Computed values

alpha-beryllium oxide / GGA-PBE / structural energy difference relative to the P42/mnm form: -11.60 meV/atom